Simulation summary

| Crystal | Symmetry | System | Theory | Result |
|---|---|---|---|---|
| TiSiC$_2$ | P3m1, No. 156 | - | RPBE | conduction-band effective mass 2.60 m_0 |
| Cu$_2$InGaO$_4$ | P$\bar{3}$m1, No. 164 | - | PBE | bulk modulus 130 GPa |
| Sc5InN6 | C2/m | +0.5% biaxial strain in the (100) plane | PBEsol | strain energy E$_s$ 0.726 meV per atom; direction-averaged in-plane stress σ$_{ip}$ (positive for tension) 2.259 GPa |
| LuFe6Ga6 | Immm | - | PBE | highest spin magnetic moment among all atomic sites 1.950 Bohr magnetons |